* ZnTl2Cs2F6 (space group C2/m): r2SCAN electron mass (at 19° from the normal to the bc plane) 0.52 m_e, electron mass (along b) 0.86 m_e, electron mass (at 19° from c) 1.8 m_e
* Rb2Se3 (space group Cmc2_1): r²SCAN+rVV10 electron mass (along a) 0.26 m_e, electron mass (along c) 0.52 m_e, electron mass (along b) 4.6 m_e
* PuAgYS4 (space group Imma): r²SCAN+rVV10 electron mass (along c) 16 m_e, electron mass (along b) 18 m_e, electron mass (along a) 33 m_e
* K5AgCl6 (space group C2/m): r²SCAN+rVV10 electron mass (normal to the ab plane) 0.49 m_e, electron mass (along a) 0.50 m_e, electron mass (along b) 0.52 m_e
* LuRbS2 (space group R-3m): r²SCAN+rVV10 electron mass (in the ab plane) 0.45 m_e, electron mass (along c) 0.64 m_e
* Ir2SrAs2 (space group P3_221): r2SCAN electron mass (in the ab plane) 0.75 m_e, electron mass (along c) 0.29 m_e
* iron oxyfluoride (space group I4_1/a): r²SCAN+U electron mass (in the ab plane) 21 m_e, electron mass (along c) 2.5 m_e
* CoCa3N3 (space group Cmcm): r2SCAN electron mass (along b) 1.1 m_e, electron mass (along c) 3.9 m_e, electron mass (along a) 4.1 m_e